| Formula | Symmetry | Case | Functional | Result | measured |
|---|---|---|---|---|---|
| SnGe2 | I41/amd | (001) surface, 9.0 Å film, hydrogen-capped | r2SCAN meta-GGA | surface energy relative to the bulk and H2 molecules 0.496 J/m² | - |
| UIrSn | P-62m | (10-10) surface, 6.3 Å film | HSE06 hybrid DFT | work function 3.20 eV | - |
| As2O3 | C2 | sheet, 3 layers | HSE12s | theoretical band gap 4.90 eV | bulk As2O3 (monoclinic, P21/c): band gap 4.0 eV |
| Ga2SiS | I-42d | (110) surface, 9.8 Å film | PBEsol+D3(BJ) | ionization potential 5.16 eV | - |
| Ba2In2O5 (barium indate) | C2/m, No. 12 | (001) slab, 11.9 Å thick film | HSE06 hybrid DFT | mean distance to the nearest neighbour 2.154 Å; distance between the film's outermost nuclei 11.00 Å; shortest distance between two atoms 1.979 Å | - |
| SnSeTe | - | 2D sheet | r2SCAN+rVV10 | work function 5.61 eV | - |
| PbHfO3 (lead hafnate) | C2/m, No. 12 | (110) slab, 11.2 Å thick film | r2SCAN meta-GGA | surface energy 0.61 J/m² | - |
| A15 Mo3Pt | Pm-3n | Pb substituting for Pt, 1 in 8 | PET-OMAD-S (machine-learned potential) | substitution energy 2.23 eV | - |
| Hf3Ti2In3 | P63/mcm | (10-10) surface, 14.2 Å film | r2SCAN meta-GGA | density of states within about 0.2 eV of the Fermi level 1.161 states/eV per atom | - |
| Sc5Ru4In | P4/mmm | (101) surface, 9.4 Å film | DFT (PBEsol) | work function 3.68 eV | - |
| MgLa2 | P4/mmm, No. 123 | (110) slab, 5.3 Å thick film | HSE06 hybrid DFT | work function 3.04 eV | - |
| LaRhCuZn | R3m, No. 160 | - | r2SCAN meta-GGA | density of states within about 0.2 eV of the Fermi level 0.477 states/eV per atom; mean Fermi velocity 4.395 10⁵ m/s | - |